{"compound": "Cd5Se3Te4Zn2", "space_group": "#160", "system": "antimony at the selenium position (Sb(Se)) (site 2 of 3), site fraction 1/9", "method": "r2SCAN meta-GGA", "remark": "doubtful", "M_tot per cell [μ_B]": 0.161, "maximum local spin moment [μ_B]": 0.019}
{"compound": "HfPt3S3Se5", "space_group": "#8", "system": "neutral sulfur vacancy (V(S)) (site 3 of 3), 24 atoms per supercell, pure elements as reference", "method": "HSE06+D3(BJ)", "remark": "doubtful: it includes the strain energy of another functional's geometry", "energy of formation [eV]": 2.38}
{"compound": "RuPt4Cu2Al intermetallic", "space_group": "#123", "system": "neutral copper vacancy (V(Cu)) (next to 4 Al and 8 Pt), 32-atom host supercell", "method": "r2SCAN meta-GGA", "average outward movement of the atoms coordinating the defect site [angstrom]": -0.036, "largest host-atom relaxation distance [angstrom]": 0.093}
{"compound": "Be2HgZnSe4 (beryllium mercury zinc selenide)", "space_group": "#8", "system": "(010) slab, 7.7 Å thick layer", "method": "CHGNet 0.3.0 (machine-learned potential)", "E_surf [J/m²]": 0.17}
{"compound": "TaCo2B4 (tantalum cobalt boride)", "space_group": "#71", "system": "(001) slab, 18.5 Å thick layer", "method": "v2-sregTM", "work function [eV]": 5.05}
{"compound": "Ti4RuNi3", "space_group": "P4/mmm", "system": "Pt substituting for Ni (site 2 of 3), 1 in 12", "method": "GAM", "N(E) within ~0.4 eV of EF [states/eV per atom]": 1.281}
{"compound": "MgInCl3", "space_group": "Pm-3m", "method": "r²SCAN+rVV10", "theoretical maximum gap around the Fermi energy [eV]": 3.776, "theoretical electronic gap between occupied and empty levels [eV]": 3.776}
{"compound": "Y2RhGa3 intermetallic", "space_group": "#194", "system": "(10-10) slab, 14.2 Å thick layer", "method": "HSE06 hybrid DFT", "remark": "doubtful: it includes the strain energy of another functional's geometry", "E_surf [J/m²]": 1.14}
{"compound": "Ge2S2Se8Sn3", "space_group": "#164", "method": "rVV10", "a [angstrom]": 3.840, "unit cell dimension c [angstrom]": 29.11}
{"compound": "C2SSeTi4", "space_group": "#187", "method": "DFT (PBEsol)", "lowest optical phonon frequency at Γ (imaginary shown as negative) [cm^-1]": 147.8}
{"compound": "RbHg2AlTe4 (rubidium mercury aluminum telluride)", "space_group": "#23", "method": "HSE06 hybrid DFT", "V/N [Å³/atom]": 38.9}
{"compound": "Cs2NaScH6 (cesium sodium scandium hydride)", "system": "(110) slab, roughly 9 Å in thickness, outermost H sites occupied by Br", "method": "HSEsol", "theoretical band-gap energy [eV]": 2.24}